[DFT (PBEsol)] Sr2InSn (space group P21/m): heat of formation = -0.61 eV atom⁻¹
[DFT (r2SCAN)] Pd3Te4 (space group C2/m): cell volume per atom = 23.6 A^3/atom
[r²SCAN+D3(BJ)-ATM+SOC] Ga6NP2As3 (space group C2), neutral H_i center, relative to the pure elements, supercell of 36 atoms (remark: doubtful: it includes the strain energy of another functional's geometry): E_f = 0.77 eV
[DFT (PBEsol)] ordered Hg0.6Zn0.4Te (space group C2) (remark: without LO-TO splitting): highest Γ-point phonon frequency = 178 1/cm